Computed values

Crystal & Case & Functional & Remark & Result \\
\hline
amorphous InGaZnO$_{4}$ quenched at 3 K/ps & O atom (bonded to 3 In and 1 Ga; 3.44 Å from the defect) at an O vacancy holding one H (charge -1; as H on metal; the missing O was bonded to 2 In and 1 Zn; nearest metals In at 1.8 Å, In at 1.8 Å, Zn at 2.0 Å, Ga at 3.0 Å and Ga at 3.4 Å) & r2SCAN & such values missed their lab check; a learned potential made the glass; metals trap two of the electrons, and in HSE06 such forms are almost never as stable as charge +1 & ¹⁷O C_Q -1.86 MHz; quadrupolar asymmetry parameter η$_{Q}$ 0.37 \\
O* on a-SiO$_{2}$, OH density 4.1 nm⁻² & coverage 0.69 per nm² & r²SCAN+rVV10 & this method missed its lab check; distant slab atoms move, so it may depend on the cell's size; one small patch, and a learned potential made the glass; the surface is metastable, as it has a lower form; a bond of the surface opens & electronic adsorption energy ΔE$_{ads}$, exothermic negative -1.85 eV; E(adsorbate/surface) − E(surface) − ½E(O$_{2}$) 0.98 eV \\